First-principles data

Calculations on Mg on Hf's site next to Zr on Hf's site in HfO2 [Pca21] (in its lowest form at each charge) with HSE06 (remark: not checked against measurements) yield a P_min (q = 0), lowest principal value of the elastic dipole tensor P_ij (P > 0 for expansion) of -2.6 eV, an intermediate principal elastic dipole component, charge 0 (sign convention: positive = expansive) of 5.5 eV and a maximum eigenvalue of the elastic dipole tensor P_ij for q = 0 (positive = expansive) of 10.4 eV.